a-InGaZnO4 (cooling rate 270 K/ps), O vacancy holding one H (charge 0; as H on metal; the missing O was bonded to 2 In and 2 Zn; nearest metals Zn at 1.7 Å, Zn at 1.7 Å, In at 2.7 Å, Ga at 3.0 Å and In at 3.2 Å) by hybrid DFT (HSE06) (remark: not checked against measurements; a learned potential made the glass; the structure isn't a minimum in HSE06; it may ionize in a larger cell) => energy of charge state q minus the mean energy of states q−1 and q+1 (q is never stable when positive) 1.55 eV